DFT results

When an F atom (in F4Mo; bonded to Mo, and to 2 Hf of the surface) of reacted MoF6 (split into F4Mo (on Hf and O) and 2 × F (on Hf)) on clean monoclinic HfO2(001) slab (coverage = 0.95/nm2) is calculated with r2SCAN ΔSCF on r2SCAN+rVV10 geometries (remark: its lab check passed, but had no case like this; the surface is metastable, as it has a lower form; other products may be lower), the EB(F 1s) (adsorbate-free surface E_vac = 0, calibrated to one experimental line) is 691.57 eV.
When the aqueous cleavage of the Si-N bond of Si(OSi(OH)3)(OH)2-NHSiH3 (a cluster model of nitride with silica on it) by OH⁻ with N(CH3)4⁺ (3 further explicit waters, etchant at 1 mol/L, its parts already together, associative path) is calculated with r2SCAN-D4/SMD//B3LYP-D4 (remark: this method missed its lab check; in ωB97M-V/SMD it lies below a neighboring minimum, so is no barrier from that side), the G(TS3, Si-N breaking) − ΣG(isolated reactants) at 25 °C is -7.5 kJ/mol.
We ran HSE06 on r2SCAN geometries on an O atom (bonded to 4 In; 2.62 Å from the defect) at an O vacancy holding one H (charge +1; as H on metal; the missing O was bonded to 4 In; nearest metals In at 2.1 Å, In at 2.1 Å, In at 2.4 Å, In at 2.5 Å and In at 3.5 Å) in amorphous In2O3 (a-In2O3) (remark: such values missed their lab check; a learned potential made the glass; the sign means little, as η is near 1) and found that its ¹⁷O quadrupole coupling constant (C_Q) is -1.91 MHz.
We ran r2SCAN+rVV10 on the reaction HfCl4 → HfCl3* + Cl* (dissociative adsorption) on Ta(110) surface, no adsorbates or surface termination groups (1.23 nm² slab cell) and found that its ΔZPE_ads before reaction is 0.01 eV and its zero-point correction to ΔE_rxn, from the separated reactants to the product is 0.02 eV.